DFT results

Task: estimate the HSE06-D3(BJ)//r²SCAN+rVV10 result for the etch step (*Si)GeH2F + HF(g) + H2O(g) → *SiH + GeH2F2(g) + H2O(g) (HF breaking the last Ge-Si back bond, with H2O as the proton's relay) on (111) surface of silicon with every outermost atom terminated by a single hydrogen atom (in-plane cell area of 1.15 nm²) (remark: its k-points omit Γ, so the gap may be too wide).
Answer: calculated gap of the thin slab with its surface states (before the step) 1.85 eV, highest occupied level of the slab (before the step, relative to vacuum) -5.49 eV, lowest unoccupied level of the slab (before the step, relative to vacuum) -3.63 eV, calculated gap of the thin slab with its surface states (at the transition state) 1.86 eV, calculated gap of the thin slab with its surface states (after the step, with any gaseous product gone) 1.85 eV and highest occupied level of the slab (after the step, with any gaseous product gone, relative to vacuum) -5.30 eV

Q: What does HSE06-D3(BJ)//r²SCAN+rVV10 give for the etch step (*O)3SiH + HCl(g) → (*O)3SiCl + H2(g) (HCl replacing H) on α-cristobalite SiO2(101) with 4.9 Si-H per nm² (in-plane cell area of 1.63 nm²)?
A: The calculated gap of the thin slab with its surface states (before the step) is 8.43 eV, the highest occupied level of the slab (before the step, relative to vacuum) is -8.94 eV, the lowest unoccupied level of the slab (before the step, relative to vacuum) is -0.51 eV, the calculated gap of the thin slab with its surface states (at the transition state) is 6.73 eV, the calculated gap of the thin slab with its surface states (after the step, with any gaseous product gone) is 8.40 eV and the highest occupied level of the slab (after the step, with any gaseous product gone, relative to vacuum) is -9.02 eV.